Relaxed structures from a DFT study of randomly placed Ge atoms on Mo sites in Mo (Im-3m); 12.0 per 100 lattice sites

They can include metastable forms, forms that only their symmetry keeps from distorting, and reference structures, such as a clean host or a free molecule. Many lattices were held, and may come from another functional. Learned potentials proposed many of the starting structures, and made any amorphous part.

A periodic cell (24 Ge and 176 Mo atoms), relaxed in PBEsol with the lattice free:
200
Lattice="-3.1132 -6.2223 -12.4811 3.1207 -12.4394 6.2362 -13.9884 -1.5449 4.6699" pbc="T T T"
Mo -4.665 -7.763 -10.969
Mo -3.147 -9.358 -9.381
Mo -6.229 -9.327 -9.355
Mo -6.244 -6.202 -9.376
Mo -3.17 -6.215 -9.337
Ge -1.551 -14.081 -7.847
Mo -7.73 -10.884 -7.795
Mo -4.656 -10.915 -7.794
Mo -1.553 -10.885 -7.814
Mo -13.994 -7.785 -7.799
Mo -10.917 -7.763 -7.817
Mo -7.75 -7.755 -7.819
Mo -4.642 -7.79 -7.835
Ge -1.617 -7.83 -7.838
Mo -4.679 -4.659 -7.817
Mo -9.379 -12.448 -6.273
Ge -9.344 -9.35 -6.277
Mo -12.48 -6.247 -6.262
Mo -6.228 -6.214 -6.261
Mo 0.009 -18.646 -6.222
Mo -6.269 -15.575 -6.228
Mo -3.126 -15.561 -6.226
Ge -12.458 -12.452 -6.168
Mo -6.241 -12.421 -6.231
Mo -3.122 -12.438 -6.237
Mo -12.404 -9.369 -6.242
Mo -15.53 -9.295 -6.233
Mo -6.25 -9.327 -6.233
Mo -3.148 -9.345 -6.238
Mo -9.358 -6.251 -6.249
Mo -3.118 -6.182 -6.225
Mo -7.756 -17.103 -4.694
Mo -4.632 -17.102 -4.691
Mo -1.514 -17.086 -4.681
Mo -10.863 -13.983 -4.651
Mo -7.747 -13.982 -4.675
Mo -4.655 -13.989 -4.719
Mo -1.549 -13.982 -4.736
Mo -14.009 -10.869 -4.677
Mo -7.759 -10.894 -4.668
Mo -4.649 -10.886 -4.686
Mo -1.552 -10.877 -4.694
Mo -13.974 -7.777 -4.667
Mo -10.9 -7.771 -4.679
Mo -7.757 -7.77 -4.665
Mo -4.648 -7.787 -4.724
Mo -1.473 -7.79 -4.731
Mo -7.763 -4.683 -4.707
Mo -4.681 -4.65 -4.718
Mo -1.538 -4.617 -4.724
Mo -13.993 -14.017 -4.645
Mo -10.868 -10.877 -4.646
Mo -6.241 -18.679 -3.155
Mo -9.361 -18.648 -3.157
Mo -12.392 -12.43 -3.167
Mo -9.319 -9.32 -3.159
Mo -15.563 -6.194 -3.195
Ge -3.071 -6.22 -3.2
Mo -12.393 -15.576 -3.137
Ge -9.336 -15.562 -3.065
Mo -6.246 -15.553 -3.109
Mo -3.125 -15.538 -3.122
Mo -0.034 -15.46 -3.109
Mo -9.301 -12.461 -3.113
Mo -6.193 -12.433 -3.125
Mo -3.075 -12.409 -3.109
Ge 0.025 -12.42 -3.114
Mo -12.436 -9.316 -3.102
Mo -6.202 -9.32 -3.108
Mo -3.087 -9.292 -3.133
Mo 0.008 -9.349 -3.09
Mo -12.409 -6.182 -3.137
Mo -9.29 -6.197 -3.105
Mo -6.178 -6.2 -3.121
Mo -3.135 -3.161 -3.13
Mo -6.249 -3.086 -3.121
Mo -13.98 -17.088 -1.571
Mo -7.754 -17.122 -1.556
Mo -4.66 -17.099 -1.577
Mo -10.922 -13.98 -1.551
Mo -4.654 -13.988 -1.593
Mo -1.571 -14 -1.565
Ge -13.923 -13.926 -1.594
Mo -13.996 -10.931 -1.578
Mo -10.841 -10.903 -1.578
Mo -7.75 -10.88 -1.556
Mo -4.644 -10.88 -1.575
Mo -1.544 -10.859 -1.574
Mo -10.854 -7.766 -1.586
Mo -7.763 -7.772 -1.561
Mo -4.637 -7.774 -1.575
Mo -1.488 -7.76 -1.569
Ge -13.984 -7.652 -1.608
Mo -10.893 -4.68 -1.559
Mo -7.749 -4.689 -1.556
Mo -4.665 -4.653 -1.573
Mo -13.995 -4.645 -1.575
Mo -1.517 -4.627 -1.553
Ge -1.554 -1.558 -1.556
Mo -10.884 -17.124 -1.534
Mo -7.75 -13.967 -1.546
Ge -12.447 -18.634 0.042
Mo -6.192 -15.559 0.011
Mo -12.418 -15.544 -0.018
Mo -9.312 -15.549 -0.037
Mo -3.096 -15.546 -0.019
Mo -0.005 -15.502 -0.01
Mo -12.39 -12.375 -0.002
Mo -9.312 -12.431 0.015
Mo -6.205 -12.428 -0.005
Mo -3.086 -12.42 0.026
Ge -12.401 -9.394 -0.044
Mo -0.006 -9.365 0.007
Mo -9.314 -9.332 -0.034
Mo -6.215 -9.325 0.006
Mo -3.099 -9.298 -0.019
Mo -12.421 -6.187 0.006
Mo -9.302 -6.21 0.047
Mo -6.177 -6.222 0.015
Mo -0.062 -6.213 -0.002
Mo -9.317 -3.089 -0.033
Mo -6.22 -3.109 0.004
Mo -3.13 -3.139 0.013
Mo 0.004 -3.137 0.026
Ge 0.018 -12.423 0.061
Ge -3.093 -6.209 0.054
Mo -7.783 -17.123 1.535
Mo -10.916 -13.996 1.546
Mo -7.798 -13.976 1.543
Mo -4.663 -13.987 1.501
Mo -4.672 -10.877 1.522
Mo -14.041 -7.76 1.533
Mo -10.964 -7.809 1.499
Mo -7.754 -7.798 1.529
Mo -13.979 -4.67 1.548
Mo -10.918 -4.642 1.525
Mo -7.774 -4.648 1.531
Mo -10.873 -17.073 1.57
Mo -1.536 -14.018 1.563
Mo 1.59 -14.002 1.6
Mo -10.843 -10.899 1.574
Mo -7.763 -10.886 1.564
Mo -1.544 -10.845 1.555
Mo -4.653 -7.815 1.562
Mo -1.51 -7.784 1.586
Mo -4.659 -4.611 1.554
Mo -1.508 -4.647 1.585
Mo -7.756 -1.574 1.587
Mo -4.664 -1.542 1.559
Ge -9.418 -6.252 3.032
Mo -12.396 -15.549 3.134
Mo -9.281 -15.535 3.083
Ge -6.209 -15.545 3.107
Mo -0.026 -12.457 3.087
Mo -12.404 -12.411 3.116
Mo -9.286 -12.428 3.122
Mo -6.174 -12.441 3.135
Ge -3.103 -12.424 3.123
Mo -3.133 -9.386 3.097
Mo -0.015 -9.357 3.107
Mo -9.336 -9.286 3.104
Mo -12.403 -6.211 3.131
Ge -6.16 -6.213 3.107
Mo -3.144 -6.223 3.068
Mo -0.012 -6.226 3.098
Mo -12.479 -3.088 3.13
Mo -9.355 -3.135 3.109
Ge -12.484 -9.274 3.151
Mo -6.229 -9.302 3.155
Mo -6.231 -3.147 3.151
Mo -7.832 -7.728 4.613
Mo -7.828 -4.686 4.631
Mo -10.901 -13.99 4.657
Mo -7.816 -14.003 4.662
Mo -4.61 -14.03 4.69
Mo -1.492 -13.986 4.694
Ge -10.802 -10.922 4.725
Mo -7.796 -10.876 4.658
Mo -4.679 -10.873 4.668
Mo 1.606 -10.885 4.696
Mo -1.512 -10.843 4.674
Mo -10.91 -7.784 4.708
Mo -4.586 -7.753 4.676
Ge -1.624 -7.79 4.667
Mo -10.901 -4.654 4.675
Ge -6.222 -9.233 6.148
Mo -9.31 -15.533 6.219
Ge -6.21 -12.507 6.233
Mo -3.138 -12.439 6.219
Mo -0.031 -12.438 6.239
Mo -9.249 -9.301 6.238
Mo -12.4 -6.205 6.245
Mo -12.386 -12.423 6.269
Mo -9.244 -12.432 6.284
Mo -12.4 -9.318 6.254
Mo -10.878 -10.881 7.722
Mo -7.725 -10.82 7.741
Mo -10.886 -13.989 7.752
Mo -7.756 -14.047 7.802
Ge -9.287 -12.411 9.275

A periodic cell (24 Ge and 176 Mo atoms), relaxed in PBEsol with the lattice free:
200
Lattice="-0.0017 -6.2151 -12.461 -12.4534 -6.2222 3.1172 -6.2381 12.4607 -6.2467" pbc="T T T"
Ge -7.798 4.685 -17.129
Mo -9.352 0.017 -15.57
Mo -3.132 0.029 -15.569
Mo -15.573 0.054 -15.592
Mo -12.485 3.12 -15.601
Mo -6.184 3.107 -15.575
Mo -6.226 6.256 -15.564
Mo -12.477 0.021 -15.547
Mo -9.361 3.112 -15.54
Mo -7.787 4.675 -14.091
Mo -10.911 -1.565 -14.031
Mo -17.186 -1.519 -14.037
Mo -14.034 -1.516 -14.029
Mo -7.81 -1.549 -14.002
Mo -4.666 -1.536 -14.003
Mo -7.771 1.54 -14.024
Mo -17.152 1.566 -14.02
Mo -14.006 1.566 -14.006
Mo -10.919 1.563 -14.046
Mo -4.683 1.557 -14.014
Mo -10.921 4.716 -14.034
Mo -6.24 -3.14 -12.498
Mo -3.095 -3.118 -12.474
Mo -15.578 -0.005 -12.468
Mo -12.466 0.015 -12.459
Mo -9.339 0.035 -12.478
Mo -6.228 0.007 -12.47
Mo -3.134 -0.024 -12.469
Mo -15.573 3.134 -12.504
Mo -12.44 3.126 -12.484
Ge -9.342 3.131 -12.476
Mo -6.258 3.15 -12.466
Ge -6.228 6.245 -12.483
Mo -6.229 9.328 -12.465
Mo -12.471 -6.178 -12.435
Ge -15.593 -3.084 -12.447
Mo -12.521 -3.088 -12.447
Mo -9.381 -3.105 -12.43
Mo -9.292 6.174 -12.448
Mo -14.023 -7.767 -10.876
Mo -10.916 -7.774 -10.889
Mo -7.772 -7.806 -10.876
Mo -4.642 -7.798 -10.888
Mo -14.012 -4.662 -10.852
Mo -10.932 -4.677 -10.922
Mo -7.84 -4.667 -10.935
Mo -4.65 -4.673 -10.912
Mo -1.563 -4.667 -10.91
Mo -4.694 -1.555 -10.928
Mo -1.585 -1.567 -10.873
Mo -17.123 -1.519 -10.898
Mo -14.003 -1.524 -10.855
Mo -10.926 -1.537 -10.938
Mo -7.807 -1.539 -10.922
Mo -10.927 1.548 -10.899
Mo -7.752 1.543 -10.91
Mo -17.14 1.615 -10.928
Mo -14.031 1.584 -10.919
Mo -4.629 1.556 -10.919
Mo -14.048 4.693 -10.899
Mo -10.921 4.685 -10.877
Mo -7.755 4.664 -10.894
Mo -4.622 4.669 -10.897
Mo -7.8 7.814 -10.914
Ge -6.261 -3.131 -9.466
Mo -12.462 -12.411 -9.355
Mo -12.45 -6.24 -9.365
Mo -6.248 -6.239 -9.387
Mo -3.114 -6.237 -9.362
Mo -15.591 -3.108 -9.367
Mo -12.404 -3.096 -9.352
Ge -9.391 -3.083 -9.35
Mo -3.141 -3.135 -9.38
Mo -15.627 0.04 -9.368
Mo -12.455 0.043 -9.371
Mo -9.343 -0.024 -9.36
Mo -6.227 0.024 -9.382
Mo -15.592 3.137 -9.384
Mo -12.47 3.118 -9.4
Mo -9.319 3.083 -9.41
Mo -12.473 6.24 -9.378
Mo -9.32 6.245 -9.378
Mo -6.216 6.245 -9.389
Mo -6.268 9.364 -9.365
Mo -12.422 -9.317 -9.345
Ge -9.324 -9.32 -9.284
Mo -9.353 -6.222 -9.338
Mo -3.148 -0.026 -9.325
Mo -6.225 3.123 -9.342
Mo -3.128 3.128 -9.349
Ge -10.876 4.637 -7.908
Mo -10.926 -7.753 -7.766
Ge -14.021 -4.722 -7.772
Mo -10.922 -4.659 -7.771
Mo -7.786 -4.649 -7.814
Mo -1.591 -4.616 -7.793
Ge -1.512 -1.555 -7.793
Ge -14.019 -1.478 -7.801
Mo -10.949 -1.504 -7.787
Mo -7.748 -1.503 -7.8
Ge -4.67 -1.503 -7.761
Mo -17.118 1.602 -7.784
Mo -14.02 1.625 -7.803
Mo -10.909 1.608 -7.796
Mo -7.806 1.613 -7.806
Mo -4.652 1.611 -7.825
Mo -17.118 4.703 -7.799
Ge -14.077 4.698 -7.8
Mo -7.792 4.695 -7.821
Mo -4.679 4.691 -7.803
Mo -10.845 7.707 -7.788
Mo -7.736 7.83 -7.815
Mo -7.767 -7.738 -7.744
Ge -4.591 -4.773 -7.741
Mo -12.452 -9.341 -6.251
Mo -9.325 -3.091 -6.283
Mo -9.332 0.025 -6.262
Ge -6.246 0.188 -6.258
Mo -9.345 3.12 -6.26
Mo -6.252 6.242 -6.255
Mo -6.222 9.363 -6.257
Mo -12.412 -6.214 -6.229
Mo -9.323 -6.2 -6.228
Mo -6.226 -6.233 -6.239
Mo -12.446 -3.081 -6.224
Mo -6.212 -3.136 -6.226
Mo -3.132 -3.096 -6.235
Mo -15.572 0.045 -6.217
Mo -12.428 0.046 -6.23
Mo -3.097 0.045 -6.191
Mo -15.616 3.148 -6.207
Mo -12.457 3.13 -6.247
Mo -6.213 3.132 -6.219
Mo -3.098 3.132 -6.24
Mo -12.473 6.245 -6.221
Mo -15.588 6.296 -6.231
Ge -9.217 6.327 -6.22
Mo -9.379 9.325 -6.242
Ge -7.735 -1.507 -4.764
Mo -10.924 -7.769 -4.669
Mo -13.997 -4.674 -4.702
Mo -10.898 -4.669 -4.702
Mo -7.753 -4.686 -4.679
Mo -4.65 -4.682 -4.708
Mo -14.018 -1.536 -4.725
Mo -10.916 -1.514 -4.719
Mo -4.7 -1.529 -4.704
Mo -1.565 -1.55 -4.691
Mo -17.116 1.589 -4.684
Mo -14.023 1.585 -4.684
Mo -10.92 1.598 -4.672
Mo -7.846 1.579 -4.674
Mo -4.644 1.579 -4.687
Mo -1.565 1.568 -4.687
Mo -17.122 4.688 -4.686
Mo -13.993 4.68 -4.708
Mo -7.82 4.709 -4.683
Mo -4.65 4.687 -4.701
Mo -13.98 7.753 -4.669
Mo -10.895 7.762 -4.698
Mo -4.683 7.781 -4.704
Mo -7.761 7.869 -4.653
Ge -10.964 4.635 -4.576
Ge -9.383 -3.173 -3.184
Mo -12.446 -6.193 -3.087
Mo -9.353 -6.177 -3.126
Mo -12.449 -3.086 -3.124
Mo -3.152 -3.11 -3.128
Mo -15.6 0.013 -3.12
Mo -12.508 0.044 -3.14
Mo -9.363 -0.041 -3.146
Mo -6.233 0.018 -3.086
Mo -3.113 -0.009 -3.112
Mo -15.578 3.136 -3.1
Mo -12.483 3.098 -3.081
Mo -9.325 3.097 -3.083
Ge -6.253 3.114 -3.122
Mo -3.148 3.119 -3.123
Mo -6.242 6.189 -3.112
Ge -6.11 -3.223 -3.036
Mo -7.828 -1.606 -1.634
Mo -4.657 -1.573 -1.56
Mo -14 -1.544 -1.581
Ge -11.017 -1.464 -1.556
Mo -1.553 -1.544 -1.565
Mo -10.902 1.522 -1.559
Mo -7.846 1.529 -1.573
Mo -4.64 1.548 -1.556
Mo -14.018 1.558 -1.555
Mo -1.57 1.562 -1.571
Mo -10.917 -4.662 -1.544
Mo -7.777 -4.712 -1.544
Mo -12.454 -6.212 0.002
Ge -9.275 -3.175 0.042
Mo -12.495 -3.09 0.008
Mo -6.25 -3.105 -0.021
Mo -9.326 -0.031 -0.001
Ge -6.263 -0.028 0
Mo -3.159 -0.017 -0.019
Mo -10.916 -4.679 1.568

A periodic cell (24 Ge and 176 Mo atoms), relaxed in PBEsol with the lattice free:
200
Lattice="0.0066 12.4617 6.2463 0.024 6.2196 -12.47 -15.5743 -0.0186 0.0208" pbc="T T T"
Mo -3.094 6.242 -12.445
Mo -10.866 7.705 -10.886
Ge -7.848 7.673 -10.933
Ge -14.056 7.818 -10.865
Mo -4.674 7.801 -10.903
Mo -1.55 7.79 -10.897
Mo -12.466 6.179 -9.362
Mo -0.007 6.237 -9.359
Mo -9.315 9.333 -9.352
Mo -3.124 9.34 -9.352
Mo -9.344 6.188 -9.338
Mo -6.223 6.226 -9.337
Mo -3.094 6.235 -9.331
Mo -12.446 9.332 -9.347
Ge -6.192 9.359 -9.269
Mo -0.022 9.379 -9.337
Mo -7.767 4.647 -7.771
Mo -13.983 4.678 -7.803
Mo -10.893 4.661 -7.793
Mo -4.661 4.697 -7.792
Mo -1.554 4.7 -7.81
Mo -13.965 7.76 -7.811
Ge -10.888 7.764 -7.784
Mo -7.822 7.753 -7.761
Mo -4.655 7.783 -7.763
Mo -1.526 7.809 -7.775
Mo -14.029 10.841 -7.808
Mo -10.874 10.783 -7.828
Mo -1.564 10.93 -7.788
Mo -13.968 13.965 -7.753
Mo -10.848 13.967 -7.758
Mo -4.631 14.01 -7.751
Ge -1.516 13.95 -7.794
Mo -7.747 10.896 -7.747
Ge -4.572 10.993 -7.707
Ge -7.679 14.039 -7.736
Ge -12.436 12.331 -6.334
Mo -9.318 12.41 -6.255
Ge -15.557 3.109 -6.229
Mo -12.5 3.109 -6.2
Mo -9.34 3.115 -6.196
Mo -6.214 3.141 -6.225
Mo -15.545 6.191 -6.239
Mo -12.463 6.217 -6.206
Mo -9.306 6.205 -6.192
Mo -6.21 6.225 -6.212
Mo -3.094 6.229 -6.211
Mo -15.519 9.341 -6.24
Mo -9.309 9.333 -6.199
Mo -6.214 9.326 -6.224
Mo -12.449 9.352 -6.21
Mo -3.085 9.356 -6.206
Mo -6.207 12.445 -6.162
Mo 0.013 12.422 -6.234
Mo -12.451 15.562 -6.227
Mo -9.279 15.586 -6.224
Mo -6.143 15.58 -6.162
Mo 0.003 15.568 -6.222
Mo -3.076 12.495 -6.144
Ge -3.09 15.553 -6.103
Mo -10.889 4.649 -4.662
Mo -4.67 4.628 -4.686
Mo -13.985 4.67 -4.655
Mo -7.786 4.679 -4.676
Mo -1.531 4.682 -4.681
Mo -14.027 7.783 -4.67
Mo -10.896 7.776 -4.689
Mo -7.761 7.785 -4.664
Ge -1.478 7.856 -4.727
Mo -14.003 10.908 -4.657
Mo -10.871 10.898 -4.683
Mo -4.658 10.882 -4.677
Mo -1.538 10.861 -4.654
Ge -10.773 14.046 -4.676
Mo -7.774 14.02 -4.68
Mo -10.875 17.028 -4.663
Mo -1.534 17.144 -4.654
Mo -4.652 7.755 -4.65
Mo -7.758 10.889 -4.639
Ge -14.095 14.028 -4.597
Mo -4.653 13.998 -4.591
Mo -1.496 13.975 -4.618
Mo -13.989 17.067 -4.638
Mo -7.778 17.132 -4.633
Mo -4.674 17.15 -4.614
Mo -15.559 3.063 -3.118
Mo -12.453 3.099 -3.106
Mo -9.359 3.102 -3.101
Mo -6.25 3.098 -3.096
Mo -3.087 3.143 -3.11
Ge -3.077 6.15 -3.13
Mo -12.468 6.209 -3.093
Mo -9.338 6.209 -3.087
Mo -6.229 6.206 -3.116
Mo -0.006 6.223 -3.111
Mo -15.529 9.342 -3.074
Mo -12.44 9.315 -3.092
Mo -9.34 9.321 -3.11
Mo -3.108 9.322 -3.059
Mo -6.248 9.352 -3.102
Mo -12.451 12.421 -3.098
Mo -9.29 12.427 -3.104
Mo -3.101 12.448 -3.071
Mo -0.005 12.441 -3.061
Mo -6.191 12.461 -3.076
Mo -12.417 15.519 -3.115
Mo -9.279 15.584 -3.074
Mo -6.202 15.578 -3.076
Mo -3.095 15.586 -3.101
Mo 0.008 15.611 -3.048
Mo -10.899 1.531 -1.575
Mo -7.826 1.512 -1.555
Mo -4.658 1.548 -1.587
Mo -1.574 1.542 -1.552
Mo -10.906 4.646 -1.556
Mo -7.803 4.666 -1.586
Mo -4.646 4.676 -1.56
Mo -10.887 7.781 -1.563
Mo -4.666 10.911 -1.555
Mo -13.952 13.988 -1.56
Mo -7.805 13.994 -1.558
Mo -14.037 1.544 -1.529
Mo -1.536 4.639 -1.535
Mo -14.011 4.667 -1.544
Mo -14.007 7.767 -1.546
Mo -7.762 7.775 -1.537
Ge -4.737 7.789 -1.525
Mo -1.562 7.777 -1.547
Mo -13.995 10.881 -1.549
Mo -10.891 10.913 -1.544
Mo -7.78 10.887 -1.545
Mo -1.531 10.913 -1.549
Ge -10.884 14.007 -1.484
Mo -4.673 14.024 -1.512
Mo -1.541 13.992 -1.549
Ge -6.19 3.158 -0.093
Mo -6.26 0.013 -0.013
Mo -12.449 3.084 -0.013
Mo -9.324 3.072 -0.005
Mo -3.144 3.118 0.01
Mo -0.057 3.135 -0.021
Mo -12.462 6.207 0.022
Mo -9.347 6.192 0.044
Mo -6.233 6.208 0.027
Mo -3.124 6.23 -0.002
Mo 0.001 6.24 -0.006
Mo -12.448 9.315 0.009
Mo -9.328 9.323 0.016
Mo 0.012 9.375 0.035
Mo -9.314 12.418 0.036
Mo -3.074 12.428 0.013
Mo -15.547 12.483 0.041
Mo -6.217 12.458 0.025
Mo -3.039 15.579 -0.022
Mo -6.236 9.338 0.05
Ge -3.062 9.414 0.098
Mo -12.454 12.42 0.053
Mo -10.932 4.611 1.536
Mo -7.774 4.61 1.538
Mo -10.89 13.984 1.546
Ge -4.59 14.075 1.515
Mo -14.038 4.611 1.561
Mo -4.669 4.69 1.571
Mo -1.57 4.689 1.572
Mo -13.983 7.737 1.552
Mo -10.89 7.762 1.569
Mo -7.761 7.767 1.574
Mo -4.653 7.807 1.585
Mo -1.533 7.775 1.574
Mo -13.964 10.903 1.564
Mo -10.88 10.86 1.576
Mo -7.79 10.876 1.58
Mo -4.676 10.942 1.624
Mo -1.516 10.949 1.584
Mo -14.001 13.992 1.592
Mo -7.791 14.035 1.558
Mo -1.57 14.013 1.594
Ge -9.365 6.137 3.082
Mo -15.536 6.223 3.117
Mo -12.423 6.195 3.127
Mo -6.208 6.236 3.126
Mo -3.11 6.238 3.089
Mo -12.473 9.315 3.121
Mo -9.344 9.313 3.125
Mo -6.185 9.328 3.129
Mo -3.058 9.33 3.145
Ge -15.501 9.353 3.1
Mo -9.327 12.438 3.13
Mo 0.002 12.437 3.135
Ge -6.283 12.475 3.094
Mo -3.116 12.483 3.147
Mo -12.443 12.439 3.165
Mo -10.867 10.838 4.667
Mo -14.015 10.867 4.691
Mo -7.758 10.855 4.706
Ge -4.668 10.906 4.701
Mo -1.57 10.878 4.708
Ge -12.418 12.366 6.22
Mo -9.402 12.408 6.239
Mo -0.004 12.454 6.233
